Calculated properties

crystal  symmetry  case  theory  remark  result
reaction Ru(cymene)(tmm)* → Ru(cyclo[C(CH(CH3)2)CHCHC(CH2)CHCH])(tmm)* + H* on Ru(0001) precovered with 3.8 NH per nm²  -  1.59 nm² cell, cymene: p-cymene, tmm: trimethylenemethane  harmonic transition-state theory on RPBE//rev-vdW-DF2  may be too fast, as any rise to the separated fragments isn't counted; the reactant is unbound in this method, so this means little  log10 of the forward rate coefficient in s⁻¹ at 200 °C 11.6; log10 of the forward rate coefficient in s⁻¹ at 300 °C 11.9; log10 of the forward rate coefficient in s⁻¹ at 400 °C 12.1
La₂O₃(s)  P-3m1  etch reaction 1/2 La2O3(s) + 3 HCl(g) + 2 CO(g) → LaCl3(CO)2(g) + 1.5 H2O(g)  HSE06-D3(BJ)//r2SCAN+rVV10  only r2SCAN+rVV10 has a lab check's verdict; the last uptake includes an O atom's return to its site  overall reaction energy per atom removed -0.31 eV
antipolar orthorhombic (Pbca) Hf0.5Zr0.5O2 with Al on 6.25% of the cation sites, Ti on 3.12% of the cation sites and compensating vacancies on 1.56% of the O sites  -  stress-free, one quasi-random Zr15Hf14Al2TiO63 cell  r2SCAN  not checked against measurements  total energy relative to the ferroelectric orthorhombic phase (Pca21) 3.5 meV per formula unit
w-InN  -  point defect W(In), defects of charge +3 at 1×10²⁰ cm⁻³, no scattering by free electrons or holes, mean over crystal directions  PBEsol (partly with r2SCAN force constants) + T-matrix and Boltzmann transport  the same calculation in r2SCAN missed its lab check on dopants that give free carriers; the defect's scattering is probably a little low; from a small supercell, whose images affect the defect strongly; the host's gap nearly or wholly closes in this functional  k_L (T = 300 K, boundary scattering length 20 nm) 8.36 W m-1 K-1; k_L (T = 300 K, boundary scattering length 100 nm) 16.7 W m-1 K-1; k_L (T = 300 K, boundary scattering length 1000 nm) 30.2 W m-1 K-1